cubic InAuTi6 (space group No. 200), external pressure of 1.5 GPa
functional: PBEsol+DMFT
long-time d-shell moment in the paramagnet (maximum over sites): 0.197 μB
largest unscreened (instantaneous) d-shell local moment: 1.674 μB
m*/m_band: 1.232

PbSi4C4Sn (space group Cm)
functional: vdW-DF3-opt1
N(E) within ~0.2 eV of E_F: 0.144 states/eV per atom

ScIrCoB2 (space group I-4m2)
functional: MACE-MPA-0 (machine-learned potential)
K_0: 187 GPa

orthorhombic Ni3Rh2 (space group No. 71)
functional: r2SCAN
N(E) within ~0.2 eV of E_F: 1.031 states/eV per atom
spin polarisation of the electronic states near the Fermi level: -61.26 %
maximum spin magnetic moment on a single atom: 0.881 μB

trigonal In2NiAg (space group No. 156), external pressure of 4 GPa
functional: r2SCAN
lattice constant a: 3.125 Å
lattice constant c: 8.632 Å
mass per unit volume: 9.013 g/cm^3
average nearest-neighbor distance ⟨d_NN⟩: 2.664 Å
shortest Ni–neighbor distance in the first coordination shell: 2.560 Å
maximum first-shell Ni–neighbour separation r_max: 2.618 Å

tetragonal NiAg9Ta2 (space group No. 123)
functional: EAM (force field)
single-crystal elastic constant C11: 108.0 GPa
single-crystal elastic constant C12: 139.0 GPa
single-crystal elastic constant C13: 112.5 GPa
single-crystal elastic constant C33: 132.9 GPa
single-crystal elastic constant C44: 57.09 GPa

Mn2Sn (space group P-62m), spins alternating (0001) planes
functional: r2SCAN
N(E) within ~0.2 eV of E_F: 0.480 states/eV per atom
spin polarisation of the electronic states near the Fermi level: 21.50 %
maximum spin magnetic moment on a single atom: 3.591 μB

triclinic Zn2AuAg3O8 (space group No. 2)
functional: MACE-MPA-0 (machine-learned potential)
remark: without LO-TO splitting
highest Γ-point phonon frequency: 551 1/cm

Nb2FeNi9 (space group P4/mmm), on the lattice of Zr2FeNi9
functional: r2SCAN
N(E) within ~0.4 eV of E_F: 1.090 states/eV per atom
spin polarisation of the electronic states near the Fermi level: -15.45 %
maximum spin magnetic moment on a single atom: 3.363 μB

tetragonal HgPt2Sc (space group No. 123)
functional: PBEsol
K_0: 172 GPa

tetragonal Pt4Fe2MoCu (space group No. 123), +0.75% equibiaxial strain in (001)
functional: vdW-DF-cx
N(E) within ~0.2 eV of E_F: 0.671 states/eV per atom
spin polarisation of the electronic states near the Fermi level: -15.72 %
maximum spin magnetic moment on a single atom: 2.878 μB

monoclinic Au2Ca4Se (space group No. 11)
functional: r2SCAN
avg. NN distance at the Se site (4 neighbors): 2.809 Å

orthorhombic SnCaSrO4 (space group No. 63)
functional: r2SCAN
mean atomic volume: 14.4 Å³ per atom

triclinic BiAg6SbTe4Se4 (space group No. 1)
functional: MVS
N(E) within ~0.4 eV of E_F: 0.295 states/eV per atom

Ca4RuO6 (space group R-3c), -0.8% uniaxial strain along [0001]
functional: r2SCAN
mean atomic volume: 12.8 Å³ per atom

Ti2NbSiGe5 (space group C2), at 8 GPa
functional: PBEsol
mean atomic volume: 14.6 Å³ per atom